First-principles data

| Formula | Space group | Functional | Remark | Result |
|---|---|---|---|---|
| Y2ScPd5Al2 | P4/mbm, No. 127 | r²SCAN | - | real permittivity ε′ at 633 nm -5.2; imaginary part of the dielectric constant at a wavelength of 633 nm 8.7 |
| C12H8CdN8 | C2/c, No. 15 | r2SCAN+rVV10 | - | average volume per atom 10.4 A^3/atom |
| BaPdGe2 | R-3m, No. 166 | r²SCAN | - | ρλ along the worst axis 41.0 ×10⁻¹⁶ Ω m² |
| HfZr2Ag | P4/mmm, No. 123 | r²SCAN | - | compression modulus 106 GPa |
| RaGa2I8 | C2/m, No. 12 | r2SCAN+rVV10 | - | closest Ga–I contact distance 2.56 Å; closest Ra–I contact distance 3.55 Å |
| Gd(OH)2I | P21/m, No. 11 | r2SCAN+rVV10 shifted to the HSE06 gap | - | refractive index (589 nm, nearly ⊥ bc plane) 2.03; index of refraction for b-polarized light (589 nm) 2.10; refractive index (589 nm, 5° from c) 2.12 |
| TiNi3 | P63/mmc, No. 194 | r²SCAN | - | absorptive part of the interband relative permittivity at 0.5 eV 22; absorptive part of the interband relative permittivity at 0.75 eV 30; absorptive part of the interband relative permittivity at 1 eV 35; absorptive part of the interband relative permittivity at 1.25 eV 56; absorptive part of the interband relative permittivity at 1.5 eV 50; absorptive part of the interband relative permittivity at 2 eV 47 |
| C10H14Cl4N4Zn | C2/c, No. 15 | r2SCAN+rVV10 | - | number of 1s electrons per hydrogen atom in filled states 0.6; centre of gravity of the occupied H 1s states with respect to the top of the valence band -6.72 eV; number of 3p electrons per chlorine atom in filled states 5.7; centre of gravity of the occupied Cl 3p states with respect to the top of the valence band -1.68 eV |
| Cr2CoC | Pnma, No. 62 | r²SCAN | metallic, and in good metals electrons carry most of the heat | bulk/shear modulus ratio 1.47; longitudinal speed of sound 6.78 km/s; shear sound velocity 4.05 km/s; vm 4.48 km/s; Debye temperature (ΘD) 619 K; minimum lattice thermal conductivity 1.8 W m-1 K-1 |
| Ba3Cr2PuO9 | P-3m1 | r2SCAN+U | - | net magnetic moment μ 0.00 Bohr magnetons per atom |
| K2NpIr3O12 | R-3m, No. 166 | r²SCAN | - | number of 5d electrons per iridium atom in filled states 6.2; band center ε_5d − EF of occupied Ir states -4.69 eV; number of 2p electrons per oxygen atom in filled states 4.7; band center ε_2p − EF of occupied O states -3.72 eV |
| Na3Sr3Bi2P | P-62m, No. 189 | r2SCAN+rVV10 shifted to the HSE06 gap | - | n⊥c (λ = 589 nm) 4.05; nc(589 nm) 3.19 |